According to LDA, wurtzite AlN co-doped with Mg (16.7% of cation sites) and Si (16.7% of cation sites) ((0001) film, -3% biaxial strain, Al32Mg8Si8N48 SQS cell, homogeneous polarization switching via the h-BN-like structure) (remark: not checked against measurements) has a ferroelectric switching barrier of 633.6 meV per formula unit, an energy of the switched state referenced to the as-built state, dopants staying on the same sites of 0.4 meV per formula unit and a ferroelectric polarization P_s along c, half of the total reversal 2P_s of 151.1 μC cm⁻². At the LDA level, polar orthorhombic (Pca21) Hf0.5Zr0.5O2 with Sr on 6.25% of the cation sites and compensating vacancies on 3.12% of the O sites ((111) film at -2% biaxial strain, one quasi-random Hf15Zr15Sr2O62 cell, lowest unconstrained path found for polarization reversal in 32 formula units) (remark: not checked against measurements; the path passes a structure below both polar states) shows a ferroelectric switching barrier of 20.4 meV per formula unit. At the r²SCAN+rVV10 level, w-AlN with 8.33% As on the anion sublattice (unstressed, Al48N44As4 simulation cell, collective (uniform) polarization switching through a layered hexagonal intermediate structure) (remark: not checked against measurements) shows a ferroelectric switching barrier of 363.4 meV per formula unit, an energy of the switched state referenced to the as-built state, dopants staying on the same sites of 0.0 meV per formula unit and a ferroelectric polarization P_s along c, half of the total reversal 2P_s of 125.5 μC cm⁻². According to HSE06 on r²SCAN+rVV10 geometries, wurtzite GaN co-doped with Sr (12.5% of cation sites) and Sn (12.5% of cation sites) (zero external stress, single Ga36Sr6Sn6N48 SQS cell, lowest-lying free (unconstrained) switching path found, 48-f.u. cell) (remark: not checked against measurements) has a ferroelectric switching barrier of 75.8 meV per formula unit.